Relaxed structures from a DFT study of Si on C's site next to vanadium (V, which isn't a vacancy) on Si's site in SiC (P63mc); 4H polytype, on the hexagonal site of C and the hexagonal site of Si

They can include metastable forms, forms that only their symmetry keeps from distorting, and reference structures, such as a clean host or a free molecule. Many lattices were held, and may come from another functional. Learned potentials proposed many of the starting structures, and made any amorphous part.

A supercell with the defect (79 C, 80 Si and 1 V atoms, charge +2, net moment 1 μB), relaxed in HSE06:
160
Lattice="-6.1558 10.6622 0 7.6948 -2.6655 -10.0772 -12.3116 -5.3311 0" pbc="T T T"
Si -4.606 -7.985 -10.074
Si -0.016 -5.317 -10.074
Si 4.614 -2.65 -10.07
Si 1.529 -2.636 -10.066
Si -9.216 -0.001 -10.074
Si -3.073 -0.023 -10.074
Si 0.021 -0.023 -10.066
Si 1.555 2.653 -10.066
Si -1.459 2.534 -9.97
Si 0.06 5.364 -10.03
Si -3.15 5.463 -9.972
C -6.157 -5.331 -8.188
C -3.077 -5.329 -8.189
C -7.69 -2.66 -8.19
C -4.615 -2.665 -8.189
C -1.539 -2.665 -8.186
C 1.539 -2.658 -8.18
C 4.617 -2.669 -8.192
C -9.227 0.003 -8.188
C -6.143 0.008 -8.196
C -3.075 -0.001 -8.186
C 0.005 -0.001 -8.179
C 3.073 0.005 -8.195
C -10.767 2.668 -8.188
C -7.682 2.672 -8.195
C -4.574 2.69 -8.23
C 1.543 2.667 -8.183
C -6.156 5.334 -8.186
C 0.006 5.334 -8.172
C -1.517 2.652 -8.136
C -3.08 5.355 -8.138
Si -4.614 -6.219 -7.566
Si -6.156 -3.55 -7.568
Si -3.079 -3.554 -7.565
Si -0.002 -3.548 -7.556
Si -7.688 -0.883 -7.561
Si -4.617 -0.891 -7.562
Si -1.536 -0.892 -7.555
Si 1.54 -0.885 -7.55
Si 4.605 -0.889 -7.58
Si -9.226 1.779 -7.561
Si -6.143 1.784 -7.578
Si -3.072 1.77 -7.551
Si 3.086 1.779 -7.558
Si -7.698 4.445 -7.562
Si -4.62 4.45 -7.551
Si 0.004 7.118 -7.55
Si 0.024 1.763 -7.527
Si -1.532 4.446 -7.547
Si 1.552 4.442 -7.547
Si -3.081 7.134 -7.531
C -7.73 -6.238 -5.699
C -9.235 -3.555 -5.664
C -6.16 -3.556 -5.667
C -3.082 -3.555 -5.66
C -10.771 -0.889 -5.658
C -7.693 -0.886 -5.667
C -4.619 -0.89 -5.661
C -1.544 -0.89 -5.656
C 1.528 -0.891 -5.659
C -12.315 1.778 -5.661
C -9.231 1.777 -5.667
C -6.148 1.782 -5.679
C -3.08 1.783 -5.667
C -10.778 4.442 -5.665
C -7.698 4.442 -5.66
C -4.614 4.436 -5.668
C -1.538 4.444 -5.661
C -6.161 7.107 -5.656
C 0.005 1.772 -5.644
C -3.087 7.109 -5.649
Si -6.201 -5.355 -5.127
Si -4.617 -2.666 -5.059
Si -3.081 0.012 -5.062
Si -9.235 5.334 -5.057
Si -6.147 5.324 -5.063
Si -10.769 -2.664 -5.032
Si -7.699 -2.66 -5.048
Si -1.545 -2.667 -5.049
Si -12.309 0 -5.038
Si -9.231 0.001 -5.041
Si -6.158 0.004 -5.047
Si -0.002 -0.002 -5.031
Si 3.063 -0.001 -5.049
Si -10.771 2.661 -5.047
Si -7.693 2.662 -5.047
Si -4.616 2.666 -5.041
Si -1.535 2.668 -5.038
Si -3.077 5.33 -5.039
Si -4.622 8 -5.033
Si -1.547 7.991 -5.043
C -9.263 -5.338 -3.156
C -7.701 -2.666 -3.154
C -12.312 -0.002 -3.15
C -6.158 -0.001 -3.153
C -3.083 0.044 -3.174
C -13.869 2.645 -3.154
C -10.775 2.66 -3.154
C -7.696 2.663 -3.154
C -4.617 2.664 -3.152
C -12.451 5.251 -3.249
C -6.119 5.305 -3.175
C -3.077 5.323 -3.15
C -10.776 -2.668 -3.146
C -4.624 -2.676 -3.123
C -9.234 -0.001 -3.15
C -0.014 -0.007 -3.142
C -1.539 2.669 -3.15
C -9.246 5.33 -3.121
C -7.715 7.984 -3.126
C -4.628 7.991 -3.144
Si -10.973 6.104 -2.789
Si -3.073 -1.68 -2.581
Si -7.606 6.174 -2.58
Si -10.785 -4.442 -2.521
Si -7.747 -4.439 -2.544
Si -12.311 -1.776 -2.52
Si -9.242 -1.775 -2.52
Si -6.18 -1.769 -2.509
Si -13.852 0.876 -2.522
Si -10.774 0.88 -2.522
Si -7.698 0.886 -2.521
Si -4.631 0.901 -2.521
Si -1.532 0.905 -2.518
Si -12.333 3.508 -2.542
Si -9.237 3.528 -2.509
Si -6.151 3.536 -2.522
Si -15.397 3.55 -2.522
Si -3.077 3.552 -2.519
Si -4.598 6.217 -2.518
Si -6.151 8.888 -2.505
V -9.565 6.916 -1.359
C -10.759 -4.438 -0.625
C -12.313 -1.78 -0.624
C -9.239 -1.775 -0.624
C -6.192 -1.735 -0.615
C -13.842 0.899 -0.626
C -10.774 0.881 -0.625
C -7.697 0.887 -0.624
C -4.616 0.891 -0.625
C -1.537 0.885 -0.623
C -9.216 3.5 -0.615
C -15.376 3.559 -0.627
C -12.278 3.575 -0.649
C -6.156 3.555 -0.627
C -3.073 3.559 -0.624
C -13.816 6.236 -0.649
C -7.672 6.228 -0.63
C -4.616 6.221 -0.623
C -9.214 8.896 -0.633
C -6.134 8.896 -0.616
Si -10.775 -2.663 -0.003
Si -15.383 0.003 -0.001
Si -12.313 -0.005 -0.004
Si -9.236 -0.002 0
Si -13.842 2.674 -0.005
Si -4.611 2.673 -0.003
Si -1.539 2.668 -0.001
Si -15.378 5.331 -0.004
Si -12.293 5.341 -0.039
